With PBEsol at r²SCAN's lattice, we obtain for the F-N pair (F(O)–N(O)) in rutile germanium oxide (charge 0, C2v symmetry, local vibrational mode: the highest of 2) (remark: its lab check passed, but had no case like this; may lie within the host's longitudinal optical band) a harm. freq. of 898 cm⁻¹.
With ωB97X-D3(BJ), we obtain for gaseous Cu(nacnac)(PF3)⁻ (doublet, anion of: (N,N'-dimethyl-2,4-pentanediiminato)(trifluorophosphine)copper) an energy of zero-point vibrations of 5.492 eV.
Calculations on the reaction O2* → 2 O* on Ir(111) precovered with 1.9 (Cp) per nm² (1.61 nm² cell) with RPBE//rev-vdW-DF2 (remark: an adsorbed state may be short-lived; the layer has a lower arrangement that the search missed) yield a forward activation barrier from the adsorbed reactant of 0.07 eV.
Calculations on the band of the symmetric C-H stretch of CH3 bonded to N (2 modes per cell) at the reacting site after the step SiMe3(NMe2) → SiMe3* + NMe2* on clean Au(111) (1.2 nm² cell) with DFT-PBEsol (remark: not checked against measurements; the real surface's full reconstruction is left out; the product may have lower forms) yield a surface-normal component of the infrared intensity per cell of 5.6 km/mol.